Simulation summary

orthorhombic Y$_2$Cu$_3$Si (Pmm2, #25), indium substituting for silicon, 1-in-4 replacement by PBEsol => electronic DOS in a window of about ±0.4 eV centered on the Fermi energy 0.598 states/eV per atom
tetragonal ScHf$_2$Pt$_2$ (P4/mbm, #127) by HISS => electronic DOS in a window of about ±0.4 eV centered on the Fermi energy 0.659 states/eV per atom